Calculations on a gain peak (mostly the C-C stretch of CH bonded to two C and Hf) in the infrared difference spectrum (after less before, reacting groups only, field normal to the surface, 20 cm-1 line width) of the step O-H* + Hf(MeCp)2Me(OMe) → O-Hf(MeCp)Me(OMe)* + MeCpH on OH-terminated α-cristobalite SiO2(101) with 4.9 single Si-OH groups per nm² (supercell cross-section 1.6 nm²) with r²SCAN+rVV10 (remark: such values missed their lab check in r2SCAN+rVV10; the product may have lower forms) yield a harmonic wavenumber of 1522 cm-1.
With ωB97M-V//ωB97X-D3(BJ), we obtain for the gas-phase ligand exchange Ta((CH3)3CN)(N(CH3)2)3 + BH3 → TaH((CH3)3CN)(N(CH3)2)2 + BH2N(CH3)2 (remark: not checked against measurements) a transition-state enthalpy at 298 K (relative to the separated reactants, singlet path, step 2 of 2) of -84.0 kJ/mol.
Calculations on the reaction OH* + H2O2 → OOH* + H2O (surface group's replacement) on (0001) surface of α-Al2O3, hydroxylated with 15.3 bridging OH per nm² (slab area 1.37 nm² per cell) with HSE06-D3(BJ)//r²SCAN+rVV10 (remark: not checked against measurements; a lower path may exist; the path ends above the lowest product, and the step's own rise may be far lower; the product isn't quite the equation's) yield an overall barrier (largest rise from any state to a later one, desorption included) of 3.08 eV.
Calculations on the Al_Hf–F_O pair in ferroelectric orthorhombic hafnium oxide (charge -1, spin 1/2, on the O site with 3 Hf at a mean 2.10 Å, about C1 symmetry, nucleus: O with 4 Hf at 2.10 to 2.27 Å, 2.27 Å from the atom with the most spin) with HSE06 (remark: this charge is never the stable one; the electron may be partly the host's own) yield an isotropic ¹⁷O hyperfine coupling a of -14.7 MHz, an axial ¹⁷O hyperfine coupling b (A∥ = a + 2b) of -6.82 MHz, a quadrupole coupling eQVzz/h of ¹⁷O of 1.11 MHz, a field-gradient asymmetry η of 0.86, a net spin on the atom (in its Voronoi cell) of 0.093 electrons and a net s spin on the atom (in its PAW sphere) of 0.002 electrons.
With TASK on r²SCAN geometries, we obtain for V-doped 3C-SiC (F-43m) with 3.12% of the Si sites substituted (1.5×10²¹ cm⁻³) (ordered neutral dopants, r2SCAN lattice parameters of the pristine host, site symmetry -42m, spin-orbit coupling neglected) (remark: not checked against measurements; another form is close in energy, and other methods may prefer it) a share of the conduction band edge on V of 9.3 % and a spin splitting of the conduction band edge (minority minus majority) of 0.047 eV.
Calculations on a C atom (in C8H13Pt; bonded to 3 C and Pt) of the adsorbed product of the step Pt(MeCp)Me3 → Pt(MeCp)Me2* + Me* on bare Al(111) slab (adsorption density 0.91 nm⁻²) with r²SCAN ΔSCF on r²SCAN+rVV10 geometries (remark: not checked against measurements; the product may have lower forms) yield an initial-state part of the C 1s shift (relative to C bonded to 3 C and Pt in gaseous Pt(MeCp)Me3, after adding the adsorbate-free surface's work function) of 0.22 eV.
Calculations on the point defect Co_Mg in magnesium oxide (spin magnetic moments of 1 and 0 μB in charge states +2 and +1, respectively) with HISS (remark: the spin is unsure; such values missed their lab check) yield an emission width at 0 K (electron capture at charge +2) of 0.68 eV.
Calculations on an O atom (bonded to 1 In and 3 Zn; 3.44 Å from the defect) at an O vacancy holding one H (charge -1; as H on metal; the missing O was bonded to 2 In and 2 Zn; nearest metals Zn at 1.7 Å, In at 1.8 Å, Zn at 2.0 Å, In at 2.4 Å and In at 3.5 Å) in amorphous mixed oxide of indium, gallium and zinc in the atomic proportions 2:1:3 with r²SCAN (remark: not checked against measurements; a learned potential made the glass; it may ionize in a larger cell; metals trap two of the electrons, and in HSE06 such forms are almost never as stable as charge +1; without the cell's charged background, about 0.2 eV higher per unit of positive charge; with the core hole its sign may differ) yield an initial-state O 1s binding-energy shift (relative to its element's mean in the defect-free film) of -0.44 eV and an initial-state O 1s binding-energy shift (relative to the same atom without the defect) of -0.18 eV.
With RPBE on rescaled rev-vdW-DF2 geometries, we obtain for P diffusion into the Si-terminated CoSi2(111) surface (P areal density 2.0 nm⁻², initial state: most stable surface site, final state: most stable subsurface site no deeper than 2.58 Å) (remark: not checked against measurements; the thin clean slab is slightly more stable with its upper planes slid; the saddle leads to a state with a displaced host atom) an overall barrier (without zero-point energy) of 3.15 eV.
Calculations on Ti36Si24C40 in amorphous form (melt-quench model) with PBEsol (remark: some light atoms bonded to each other; not fully relaxed; a learned potential made the glass) yield a density of states at the Fermi level of 0.40 states/(eV atom).
With r²SCAN with HSE06 band edges, we obtain for vanadium replacing lead in PZT 50/50 [No. 160] (lattice site of multiplicity 3 and Wyckoff letter a, bonded to 9 O, bond lengths averaging 2.77 Å) (remark: this method missed its lab check on levels) a zero phonon line (hole capture at charge +1) of 1.94 eV, a relaxation energy (hole capture at charge +1) of 1.32 eV, a mean phonon energy (hole capture at charge +1) of 50 meV and a classical barrier to nonradiative capture (hole capture at charge +1) of 0.07 eV.
With r²SCAN+rVV10, we obtain for a surface O atom (bonded to Ge, and to Zr of the adsorbate; 0.1 Å above the adsorbate-free surface's top heavy atom) beside the adsorbed product of the step O-H* + ZrCl4 → O-ZrCl3* + HCl on OH/H-terminated Ge(100)-(2×1) (one of each per dimer, all OH on the same side of the dimer row) (adsorption density 0.78 nm⁻²) (remark: the product may have lower forms) a bond length O-Ge of 1.81 Å and a bond length O-Zr (to the adsorbate) of 1.91 Å.
Calculations on the point defect Ir_C in ditungsten carbide [No. 162] (most stable of the symmetry-inequivalent sites) with PBEsol on r²SCAN geometries (remark: not checked against measurements) yield a solution energy (against bulk Ir and diamond) of 4.81 eV.
With r²SCAN, we obtain for diffusion of the interstitial C along the coincidence interface of Al-terminated θ-CuAl2(001) with O-terminated α-quartz SiO2(0001) (3:5 heterointerface supercell, azimuthal angle 15°, misfit strain of 3.5% and -0.4% accommodated in SiO2) (remark: this method missed its lab check; an idealized interface; some host atoms leave their sites in the lowest form) a migration barrier (along [010]) of 1.80 eV, a migration barrier (along [-100]) of 1.80 eV, a migration barrier in the easiest direction minus the bulk's of 0.95 eV and a migration barrier in the easiest direction minus the bulk's, plus the segregation energy of -0.16 eV.
Calculations on nitrogen displaced off-center from the silicon lattice site in zirconium disilicide [No. 63] (Wyckoff 4c site of Si, shortest interatomic distance 2.39 Å (to Si)) with r²SCAN (remark: not checked against measurements; only metastable, as the same atoms are lower as a pair) yield a formation energy relative to that of N's most stable site (extreme Zr-rich limit, where a native defect costs no energy) of 0.17 eV, a formation energy relative to that of N's most stable site (extreme Si-rich limit, where a native defect costs no energy) of 2.33 eV and a formation energy relative to that of N's most stable site (chemical potentials midway between their two extremes) of 0.17 eV.
Calculations on the Na_Zn–Vac_O pair in zinc oxide (spin magnetic moments of 1 and 0 μB in charge states 0 and -1, respectively) with HSE06 + one-dimensional multiphonon theory (remark: one charge is never the lowest (negative U); such values missed their lab check badly, and real capture can be far faster) yield a direct multiphonon capture cross-section at 300 K (electron capture at charge 0) of 2.4e-14 cm², a direct multiphonon capture cross-section at 150 K (electron capture at charge 0) of 8.9e-15 cm², a direct multiphonon capture cross-section at 450 K (electron capture at charge 0) of 3.3e-14 cm², a direct multiphonon capture coefficient at 300 K (electron capture at charge 0) of 5.6e-07 cm³/s and an activation energy of the capture cross-section near 300 K (electron capture at charge 0) of 0.03 eV.
With ωB97M-V/SMD//B3LYP-D4, we obtain for the aqueous cleavage of the Ge-Si bond of GeH2-Si on an edge of a ten-atom cage cut from silicon and capped with H, as on a (100) face, with Si elsewhere (a cluster model of SiGe) by F⁻ (3 additional explicit water molecules, 1 M etchant, direct pathway without adduct formation) (remark: this method missed its lab check; ωB97M-V's barriers for Ge and SiGe are far above those from measured etch rates) a gas-phase electronic part of the Gibbs energy barrier at 25 °C of 22.6 kJ/mol, a continuum solvation part of the Gibbs energy barrier at 25 °C of 85.3 kJ/mol, a zero-point part of the Gibbs energy barrier at 25 °C of -7.1 kJ/mol, a thermal enthalpy part of the Gibbs energy barrier at 25 °C of 0.4 kJ/mol and an entropic (-TΔS) part of the Gibbs energy barrier at 25 °C of 55.5 kJ/mol.
Calculations on gaseous PdCl2(tmeda) (name: dichloro(tetramethylethylenediamine)palladium) with ωB97M-V//ωB97X-D3(BJ) yield a Cl 3p share of the orbital emptied by vertical ionization of 61 %, a Pd 4d share of the orbital emptied by vertical ionization of 37 % and a root-mean-square radius of the orbital emptied by vertical ionization of 1.9 Å.
With binary-encounter-Bethe (BEB) theory on G0W0 levels//ωB97X-D3(BJ), we obtain for gaseous HfF4(py) (name: tetrafluoro(pyridine)hafnium) (remark: not checked against measurements) a total electron-impact ionization cross section at 12 eV of 0.179 Å², a total electron-impact ionization cross section at 15 eV of 1.18 Å², a total electron-impact ionization cross section at 20 eV of 5.04 Å², a total electron-impact ionization cross section at 30 eV of 11.5 Å², a total electron-impact ionization cross section at 50 eV of 17.8 Å² and a total electron-impact ionization cross section at 70 eV of 20.0 Å².
With optB88-vdW//rev-vdW-DF2, we obtain for the reaction Si2H6* → 2 SiH3* on Si-terminated tetragonal WSi2(112) precovered with 14.5 Si per nm² (cell cross-section 1.24 nm^2) (remark: not checked against measurements; the surface itself rearranges; the layer rearranges into a lower form than its reference; an adsorbed state may be short-lived; the search may have missed a lower arrangement of the layer) a reaction energy (each species adsorbed separately) of -2.08 eV.
With LAK on r²SCAN geometries, we obtain for a Ga atom (bonded to 5 O; 3.91 Å from the defect) at an O vacancy (charge 0; the missing O was bonded to 3 Ga; nearest metals Ga at 1.5 Å, Ga at 1.6 Å, Ga at 2.6 Å, Ga at 3.5 Å and Zn at 3.5 Å) in amorphous mixed oxide of indium, gallium and zinc in the atomic proportions 1:4:1 (remark: such values missed their lab check; a learned potential made the glass) a quadrupole coupling C_Q of ⁷¹Ga of 21.6 MHz.
Calculations on the Cd_Ga–Zn_Ga pair in gallium nitride (charge 0, spin 1, about C1 symmetry, nucleus: Ga with 4 N at 1.93 to 1.95 Å, 1.93 Å from the atom with the most spin, mean of 2 alike) with DD-PBE0 on HSE06 geometries (remark: the sign means little, as η is near 1) yield a quadrupole coupling eQVzz/h of ⁶⁹Ga of -6.16 MHz.
Calculations on a Ga atom (with a share of the trapped electrons; neighbours O at 1.88, 1.88 and 1.93 Å; nearest metal Ga at 2.78 Å; 1.5 Å from the defect) at an O vacancy (charge 0; the missing O was bonded to 2 In and 2 Ga; nearest metals Ga at 1.5 Å, In at 1.8 Å, In at 2.2 Å, Ga at 2.5 Å and Ga at 3.7 Å) in a-InGaO (In:Ga = 1:2) with r²SCAN (remark: such values missed their lab check; a learned potential made the glass) yield a quadrupole coupling C_Q of ⁷¹Ga of 22.9 MHz and a field-gradient asymmetry η of 0.39.
With HSE06, we obtain for the point defect Mn_Si in zircon-type ZrSiO4 (remark: this method missed its lab check on levels) a zero phonon line (electron capture at charge 0) of 3.53 eV, a relaxation energy (electron capture at charge 0) of 1.55 eV, a mean phonon energy (electron capture at charge 0) of 92 meV, a lower bound on the Huang Rhys factor (electron capture at charge 0) of 16.9, a classical barrier to nonradiative capture (electron capture at charge 0) of 0.64 eV and an emission peak if radiative (electron capture at charge 0) of 1.99 eV.
With harmonic transition-state theory on r²SCAN+rVV10//rev-vdW-DF2, we obtain for the reaction MoH2Cp2* → MoHCp2* + H* on Si-terminated Mo5Si3(110) (remark: the same calculation in rev-vdW-DF2 missed its lab check on barriers) a log10 of the forward rate constant in s⁻¹ (200 °C) of 11.6, a log10 of the forward rate constant in s⁻¹ (300 °C) of 12.0, a log10 of the forward rate constant in s⁻¹ (400 °C) of 12.3, a log10 of the backward rate constant in s⁻¹ (300 °C, per site at unit coverages) of 4.1 and a log10 of the reaction probability per collision from the gas (300 °C) of 0.0.
Calculations on interstitial H in rutile TiO2 [P42/mnm] (net spin 0 μB at charge +1 and 1 μB at charge 0) with HISS (remark: depends on the cell's size; the host also self-traps holes; such barriers missed their lab check, and real ones can be far lower) yield a classical capture barrier from the configuration-coordinate curves (hole capture at charge 0) of 1.37 eV.
With a mean-field microkinetic model on optB88-vdW//rev-vdW-DF2 (worse than guessing on published processes), we obtain for thermal Ir ALD on Ir(100) using (MeCp)Ir(COD) followed by N2H4 (doses: 10 Pa for 2 s then 100 Pa for 10 s, with 5 s purges, cod: 1,5-cyclooctadiene) (remark: this model missed its lab check; the model has no sink for the precursor's carbon, so any that stays limits growth; no growth of Ir, with solid C favoured; that may be false, as this functional puts deposition too far uphill; not yet steady) a net Ir growth per cycle (300 °C) of 0.0081 atoms/nm².
With rev-vdW-DF2, we obtain for a subsurface O interstitial at the Rh(211) stepped surface (adsorbate density 9.9 O nm⁻² (7/cell), lowest-energy subsurface position of the weakest-bound atom for depths down to 2.15 Å, remaining adsorbates on the surface) (remark: metastable, as a structure with another adatom moved lies lower) a largest displacement of a host atom (in the cell, from all its O atoms together) of 1.00 Å and a strain energy of the host lattice (in the cell, from all its O atoms together) of 3.95 eV.
With r²SCAN+rVV10//rev-vdW-DF2, we obtain for the reaction SiCl3N(C(CH3)(NCH3))(CH3)* → Me-amd* + SiCl3* on Ni/Si-terminated NiSi(010) (axes b < a < c) (Me-amd: N,N'-dimethylacetamidinate) (remark: not checked against measurements; a lower, chelated state may have been missed) a reaction energy (each species adsorbed separately) of -1.22 eV.
With optB86b-vdW, we obtain for a bilayer of BiTeBr (Te-Bi-Br from the bottom) in AbC BcA stacking (bottom-up stacking notation, uppercase anions) (remark: not checked against measurements) an electrostatic potential step (vacuum above minus below) of -1545.1 mV, an interlayer shear mode of rigid layers of 11.1 cm-1 and an interlayer breathing mode of rigid layers of 22.3 cm-1.
Calculations on single Zr atom on a pristine 2D InSe sheet, one monolayer thick and freestanding with rev-vdW-DF2 on r²SCAN+rVV10 geometries (remark: not checked against measurements; may not be converged; a trap on the path costs more to leave; the highest hop lies on one face, not in the crossing; this method shows no barrier at that structure) yield a barrier to pass through the sheet from where it lands of -0.15 eV.
Calculations on Cu(Me-amd) + O → Cu(CH3NC(CH3)NCH2) + OH in the gas phase (Me-amd: N,N'-dimethylacetamidinate) with transition-state theory with Eckart tunneling on PW6B95-D3(BJ)//ωB97X-D3(BJ) (remark: not checked against measurements; in ωB97M-V at 300 °C it's limited by collisions, so only an upper bound; overstated, as the saddle lies below the reactants; the pair may be trapped as a complex) yield a log10 of the rate constant in cm³ molecule⁻¹ s⁻¹ (100 °C, high-pressure limit) of -9.2, a log10 of the rate constant in cm³ molecule⁻¹ s⁻¹ (200 °C, high-pressure limit) of -9.2, a log10 of the rate constant in cm³ molecule⁻¹ s⁻¹ (300 °C, high-pressure limit) of -9.1 and a log10 of the rate constant in cm³ molecule⁻¹ s⁻¹ (400 °C, high-pressure limit) of -9.1.